{"compound": "β-Ga₂O₃(010), hydroxylated, terminal OH 5.8 nm⁻², bridging OH 5.8 nm⁻²", "system": "reaction O-Ga(NMe2)2* + H2O → O-Ga(NMe2)(OH)* + HNMe2 (co-reactant's ligand exchange; following O-H* + Ga(NMe2)3 → O-Ga(NMe2)2* + HNMe2; the grafted Ga is bonded to one O and one OH of the surface), 1.37 nm² cell", "method": "HSE06-D3(BJ)//r2SCAN+rVV10", "remark": "r2SCAN+rVV10 missed its lab check on barriers; a higher saddle may lie on the way; other bonds change too; the path ends above the lowest product, and the step's own rise may be far lower; the saddle covers only a later part of the step", "effective energy barrier including the desorption step (largest climb from any state to any later state) [eV]": 0.81}
{"compound": "hexagonal La₂O₃", "system": "Sr–F defect pair (Sr_La–F_O), charge +1, spin 1/2, on the O site with 6 La at a mean 2.73 Å, about C1 symmetry, nucleus: F with 5 La at 2.79 to 2.83 Å, 1 Sr at 2.82 Å and 6 O at 3.05 to 3.18 Å, part of the defect, 3.98 Å from the atom with the most spin", "method": "r2SCAN on HSE06 geometries", "remark": "a lower, rearranged state exists", "spin-up minus spin-down electron count in the atom's Voronoi cell [electrons]": 0.000}
{"compound": "OH-terminated α-cristobalite SiO₂(101) with 4.9 single Si-OH groups per nm²", "system": "band of the skeletal bend at CH bonded to two C and Mg (mixed with the bend of CH bonded to two C and Mg; the higher in wavenumber of 2 such; 2 modes per cell) at the reacting site after the step O-SiMe3* + MgCp2 → O-Mg(C5H5)* + Si(C5H5)Me3 (earlier: SiMe3(NMe2) binds at O-H and loses NMe2 as HNMe2), 1.6 nm² cell", "method": "r2SCAN+rVV10", "remark": "not checked against measurements; the product may have lower forms", "out-of-plane IR intensity per cell [km/mol]": 0.1}
{"compound": "amorphous Ga-Zn oxide (Ga:Zn = 2:1)", "system": "O atom (bonded to 3 Ga; 3.26 Å from the defect) at an O vacancy (charge +2; the missing O was bonded to 2 Ga and 1 Zn; nearest metals Ga at 1.9 Å, Ga at 2.1 Å, Zn at 2.5 Å, Ga at 3.4 Å and Ga at 3.5 Å)", "method": "LAK on r2SCAN geometries", "remark": "such values missed their lab check; a learned potential made the glass", "¹⁷O quadrupolar coupling constant C_Q [MHz]": 4.74}
{"compound": "m-HfO₂", "system": "vacancy–N defect pair (V_O–N_O), on the O site with 4 Hf neighbours at a mean 2.20 Å and the O site with 3 Hf neighbours at a mean 2.08 Å, net spin 0 μB at charge +1 and 1 μB at charge 0", "method": "r2SCAN", "remark": "such barriers missed their lab check, and real ones can be far lower", "electron capture barrier from Marcus theory (initial charge state +1) [eV]": 0.01}
{"compound": "the aqueous cleavage of the Si-N bond of Si(NHSiH3)(NH2)2-NHSiH3 (a cluster model of silicon nitride) by HF with HCl", "system": "3 further explicit waters, etchant at 1 mol/L, its parts already together, associative path", "method": "ωB97M-V/SMD//B3LYP-D4", "remark": "this method missed its lab check", "free energy of adduct intermediate IM3 with respect to the isolated reactants at 25 °C [kJ mol⁻¹]": -127.9, "ΔG‡ of TS4 (Si–N bond scission) measured from the separated reactants at 25 °C [kJ mol⁻¹]": -119.5, "G_rel of the product complex (25 °C, reference: infinitely separated reactants) [kJ mol⁻¹]": -132.5}
{"compound": "reaction Hf(NH2)CpCl2* → Hf(NH2)Cl2* + (Cp)* on Hf/N-terminated HfN(100)", "method": "harmonic transition-state theory on r2SCAN+rVV10//rev-vdW-DF2", "remark": "the same calculation in rev-vdW-DF2 missed its lab check on barriers; close to its periodic image, so may depend on the cell's size", "base-10 logarithm of the forward reaction rate constant in s⁻¹ at 200 °C": 5.9, "base-10 logarithm of the forward reaction rate constant in s⁻¹ at 300 °C": 7.3, "base-10 logarithm of the forward reaction rate constant in s⁻¹ at 400 °C": 8.3, "log10 of the reverse rate coefficient in s⁻¹ per surface site at 300 °C, for unit coverages of the reacting species": 9.5}
{"compound": "ZrO₂:La,F (antipolar Pbca, La = 6.25% of cations, F = 3.12% of anions)", "system": "stress-free, one quasi-random Zr30La2O62F2 cell", "method": "r2SCAN+rVV10", "cell volume divided by the number of cation sites [Å^3]": 34.46}
{"compound": "interstitial O in amorphous Ga-Zn oxide (Ga:Zn = 1:2)", "system": "at a site where it rests at charge 0 as a peroxide ion, with O bonded to Ga at 1.94 Å, Ga at 1.94 Å, and O bonded to Zn at 2.05 Å, Zn at 2.06 Å", "method": "HSE06", "remark": "a learned potential made the glass; not checked against measurements, and a related check on crystals missed; a single hole may be bound too weakly; one site in one model; a lower form exists; includes a lasting rearrangement of the glass", "(1-/2-) charge transition level below the CBM [eV]": 1.79, "(1-/2-) charge transition level above the VBM [eV]": 1.00}
{"compound": "NbN", "space_group": "P6̄m2", "system": "O interstitial (Oᵢ), most stable site, O next to 3 Nb and 6 N, O taken from O2 gas", "method": "PBEsol on rescaled r2SCAN geometries", "remark": "not checked against measurements", "solution energy without ZPE correction [eV]": 0.38, "impurity solution energy after r2SCAN zero-point correction [eV]": 0.46}
{"compound": "a-InGaZnO₄", "system": "Zn atom (neighbours O at 1.97, 2.01, 2.16 and 2.18 Å; nearest metal Ga at 2.68 Å; 1.9 Å from the defect) at an O vacancy holding one H (charge 0; as H on metal; the missing O was bonded to 1 In, 1 Ga and 1 Zn; nearest metals Ga at 1.9 Å, Zn at 1.9 Å, In at 2.5 Å, Ga at 2.6 Å and In at 2.9 Å)", "method": "r2SCAN", "remark": "a learned potential made the glass; it may ionize in a larger cell; this form is never the stable one in HSE06", "integrated s spin density within the atom's PAW sphere [electrons]": 0.027, "on-site p spin magnetisation within the PAW radius [electrons]": 0.033, "net spin of d character in the atom's projector augmented-wave sphere [electrons]": 0.016}
{"compound": "an antiparallel bilayer of CdI2-type ZnI2 sliding from AbC AcB to AbC BaC stacking", "system": "sites lettered from the bottom, anions in capitals", "method": "LDA", "remark": "not checked against measurements", "γ_DW (shear, Frenkel-Kontorova) [eV/nm]": 0.480, "line energy of a tensile domain wall in the Frenkel-Kontorova model [eV/nm]": 0.841, "domain wall width w_tensile (FK model) [nm]": 5.44}
{"compound": "cubic diamond (C)", "system": "O–B defect pair (O_C–B_C), in its lowest form at each charge", "method": "r2SCAN", "remark": "the spin is unsure", "relaxation volume in charge state -1 with the Fermi level at the valence band maximum [Å^3]": 5.6, "relaxation volume for q = -1, E_F at the CBM [Å^3]": 4.8, "min. slope of formation energy vs. (001) biaxial tensile strain across orientational variants of the defect, q = -1, E_F = VBM [meV/%]": -322, "(dE_f/dε_∥)_max over orientations, (001) biaxial strain, tension positive, q = -1, E_F = E_VBM [meV/%]": -198, "dE_f/dε for uniaxial stress ∥ [110] (ε > 0 in tension, q = -1, E_F = E_VBM, min. over orientations) [meV/%]": -204, "upper limit over orientations of the formation energy vs. tensile strain slope, uniaxial stress along [110], charge -1, Fermi energy at the valence band edge [meV/%]": 9}
{"compound": "fluorinated rutile GeO₂(110) slab (initially 5.6 terminal F nm⁻² and 5.6 μ-F nm⁻²) with 0.9 O nm⁻² exchanged for 2 F each", "system": "1.07 nm² cell", "method": "r2SCAN+rVV10", "remark": "a rebuilt layer, which a real surface needn't reach; from a provisional projection; sensitive to the slab's thickness", "bond-averaged F-Ge ICOHP for added F atoms with Ge coordination number 2 [eV]": -4.56, "average covalent bond order ICOBI between F and Ge for newly added F bonded to 2 Ge": 0.37}
{"compound": "(100) surface of HfF₄", "system": "ligand transfer F* + Ga(CH3)3 → CH3* + GaF(CH3)2, which hands CH3 to a top Hf atom (originally bonded to 6 F), 1.52 nm² cell", "method": "rev-vdW-DF2//r2SCAN+rVV10", "remark": "not checked against measurements", "E_ads before reaction (negative = bound) [eV]": -0.76, "energy of reaction between the separated reactants and the separated products [eV]": 0.94, "final-state energy before desorption, relative to the separated reactants [eV]": -0.77, "product desorption energy [eV]": 1.71}
{"compound": "H-covered Si(001)-2×1, strained by +1.5% in its plane", "system": "neutral Sb atom on Si's site, 2.44 nm² cell", "method": "r2SCAN+rVV10", "remark": "its k-points omit Γ, so the gap may be too wide", "calculated HOMO–LUMO gap of the slab with Sb in the first atomic layer [eV]": 0.05, "calculated E_g,slab with Sb in the second atomic layer, surface states included [eV]": 0.06, "calculated gap of the thin slab with its surface states (with Sb in the top atomic layer, without that site's H) [eV]": 1.27}
{"compound": "step SiH₂I₂* → SiH₂I* + I* on I-precovered CsCl-type RuSi(110) (Ru/Si termination, 5.1 I nm⁻²)", "system": "0.97 nm² cell", "method": "r2SCAN+rVV10//rev-vdW-DF2", "remark": "the same calculation in rev-vdW-DF2 missed its lab check on clean surfaces' barriers; the barrier may be too low, as DFT didn't follow the whole path", "intrinsic activation energy of the surface step, from the adsorbed reactant [eV]": 0.83, "transition-state energy relative to the separately adsorbed products [eV]": 1.17, "transition-state energy referenced to the vapour-phase reactant [eV]": 0.25}
{"compound": "hydrolytic cleavage of the Si–O bond in aqueous Si(OH)₃-OH", "system": "no further explicit waters, etchant at 1 mol/L, associative path", "method": "DLPNO-CCSD(T)/CBS//B3LYP-D4 plus ωB97M-V/SMD solvation", "remark": "this method missed its lab check", "ΔG_RC relative to isolated reactants (T = 25 °C) [kJ mol⁻¹]": 6.7, "free energy of the Si–O bond-forming transition state TS1 relative to the isolated reactants at 25 °C [kJ mol⁻¹]": 109.5, "Gibbs free energy of the intermediate (adduct) relative to the separated reactants at 25 °C [kJ mol⁻¹]": 104.8, "ΔG‡ of the second TS (Si–O scission with H transfer, 25 °C) measured from the separated reactants [kJ mol⁻¹]": 148.4, "G_rel of the product complex (25 °C, reference: infinitely separated reactants) [kJ mol⁻¹]": 8.0}
{"compound": "Al(CH3)2 adsorbed on Al-terminated D023-ZrAl3(110)", "method": "r2SCAN+rVV10//rev-vdW-DF2", "remark": "the same calculation in rev-vdW-DF2 missed its lab check; some starts fell apart, so it may be short-lived", "E_form (ref. Al(s), CH₄(g), H₂(g)) [eV]": 0.56}
{"compound": "MgO", "system": "N–F defect pair (N_O–F_O), charge +1, spin 1/2, about C2 symmetry, nucleus: F with 6 Mg at 2.17 to 2.25 Å, part of the defect, 2.98 Å from the atom with the most spin", "method": "r2SCAN on HSE06 geometries", "spin-up minus spin-down electron count in the atom's Voronoi cell [electrons]": -0.002}
{"compound": "gas-phase reaction of RuCl₂(CO)₂ with N₂H₄ giving the oxidative-addition product Ru(NH₂)₂Cl₂(CO)₂", "method": "ωB97X-D3(BJ)", "q_Hirshfeld(Ru) in the first reactant [e]": 0.47, "nitrogen-nitrogen internuclear separation in the reacting bond of the second reactant [Å]": 1.42, "Mayer bond order (MBO) of the second reactant's reacting N–N bond": 1.08, "N Hirshfeld charge (reaction site, second reactant) [e]": -0.23}
{"compound": "reaction MoH2Cp2* → MoHCp2* + H* on Mo(110)", "method": "rev-vdW-DF2", "remark": "this method puts whole depositions too far uphill; an adsorbate's ring lies on the surface, and has nearly left its metal", "energy change of the surface reaction, each species adsorbed on its own [eV]": -0.20}
{"compound": "Al₂Pt", "space_group": "Fm3̄m", "system": "fluorite-type structure, under a constant hydrostatic pressure of 8 GPa, in shear on (001) along [110], other stresses relaxed, stress and strain counted from the hydrostatic state", "method": "RPBE", "remark": "not checked against measurements; in r2SCAN an instability sets in before the peak", "ideal shear strength (ISS) taken as the first peak in true stress [GPa]": 5.86, "engineering shear strain γ at the ideal shear strength [%]": 24.5}
{"compound": "free-standing (110) film of 10 cation layers cut from zinc blende (F-43m) GaN", "system": "indexed on a 4.5 × 4.5 × 4.5 Å cell, 2×2 cell, with 3 H2O taken up on each face per 57 Å² cell", "method": "r2SCAN+rVV10", "remark": "not checked against measurements", "E − E(bulk P63mc wurtzite + free H₂O) at 0 K [meV per cation]": 29.0, "polymorph energy of the parent crystal versus bulk wurtzite (P63mc) [meV per cation]": 13.6}
{"compound": "alpha-Al₂O₃", "space_group": "R3̄c", "system": "H–Hf defect pair (Hᵢ–Hf_Al), in its lowest form at each charge", "method": "r2SCAN", "remark": "the pair may not be bound; not checked against measurements", "minimum eigenvalue of the elastic dipole tensor P(q = +2), electron chemical potential at the VBM (positive for a defect that expands the host) [eV]": 13.7, "intermediate principal value of the force dipole tensor (elastic dipole, positive for dilation of the crystal) in the +2 charge state, E_F at the valence band top [eV]": 20.9, "highest elastic dipole principal value for the defect with charge +2, Fermi level at the top of the valence band (expansion positive) [eV]": 42.9}
{"compound": "thermal ALD cycle RuH₂(PF₃)₄/purge/CH₃CH₂I/purge/H₂/purge for Ru growth on Ru(0001)", "system": "doses: 10 Pa for 2 s then 100 Pa for 10 s then 100 Pa for 10 s, with 5 s purges", "method": "a mean-field microkinetic model on optB88-vdW//rev-vdW-DF2 (worse than guessing on published processes)", "remark": "this model missed its lab check; unlimited, CVD-like growth from an endless supply of gas, with solid C favoured", "net Ru growth per cycle at 100 °C [atoms/nm²]": 0.44, "net Ru growth per cycle at 200 °C [atoms/nm²]": 0.59}
{"compound": "wurtzite Al₀.₆₇Sc₀.₃₃N(0001) capacitor with short-circuited Mo(110) electrodes", "system": "8 cation planes thick, ordered alloy with zigzag chains of the rarer cation, bcc Mo strained to fit the film, abrupt single-domain model, with Ru in place of the metal of the electrode's first plane at its top interface, polarized away from the top interface, planes counted from the interface that the polarization points away from", "method": "r2SCAN+rVV10", "remark": "not checked against measurements; an electrode reconstructed", "electronic density of states D(E_F) in cation layer 1 [per eV per cation]": 0.024, "electronic density of states D(E_F) in cation layer 2 [per eV per cation]": 0.0038, "electronic density of states D(E_F) in cation layer 3 [per eV per cation]": 0.00038, "electronic density of states D(E_F) in cation layer 4 [per eV per cation]": 9.3e-05, "electronic density of states D(E_F) in cation layer 5 [per eV per cation]": 0.00027, "electronic density of states D(E_F) in cation layer 6 [per eV per cation]": 0.0014}
{"compound": "wurtzite ZnO with Na on 8.33% of the cation sites and Sc on 8.33% of the cation sites", "system": "stress-free, one quasi-random Zn40Na4Sc4O48 cell, single domain", "method": "r2SCAN+rVV10", "remark": "this method missed its lab check", "piezoelectric strain constant d33 [pm/V]": 21.1, "piezoelectric strain constant d31 [pm/V]": -9.2, "piezoelectric strain constant d15 [pm/V]": -12.9, "film piezoelectric modulus d33,f under substrate clamping, along c [pm/V]": 9.16}
{"compound": "gaseous acetic acid (AcOH)", "system": "C atom (bonded to 2 O and C), isolated molecule", "method": "CCSD(T) with a fixed core hole on r2SCAN+rVV10 geometries", "C 1s binding energy shift relative to C bonded to 4 H in gas-phase CH₄ [eV]": 4.56}
{"compound": "gaseous Si(OMe)3(acac)", "system": "name: (acetylacetonato)trimethoxysilane", "method": "ωB97X-D3(BJ)", "shortest center-to-ligand Si-O distance [Å]": 1.641, "largest Si–O separation between centre and ligand [Å]": 1.972, "O-Si-O bond angle (min.) [degrees]": 81, "θ_max(O–Si–O) [degrees]": 177}
{"compound": "NH₂/NH-terminated β-Si₃N₄(0001) (6.0 NH₂/nm², 6.0 NH/nm²)", "system": "etch step (*N)SiF3 + SF4(g) → *N(SF3) + SiF4(g) (SF4 breaking the last Si-N back bond; once the site has reacted with 2 HF; the site also has a dative bond), 1.50 nm² cell", "method": "r2SCAN+rVV10", "remark": "the reference surface relaxed to a lower form", "ΔZPE_ads (before reaction) [eV]": 0.01}
{"compound": "amorphous indium gallium oxide with an atomic In:Ga ratio of 1:2", "system": "O atom (bonded to 2 In and 1 Ga; 3.84 Å from the defect) at an O vacancy (charge 0; the missing O was bonded to 2 Ga; nearest metals Ga at 1.6 Å, Ga at 1.7 Å, Ga at 2.6 Å, In at 3.3 Å and In at 3.5 Å)", "method": "LAK on r2SCAN geometries", "remark": "such values missed their lab check; a learned potential made the glass", "¹⁷O quadrupolar coupling constant C_Q [MHz]": 4.92}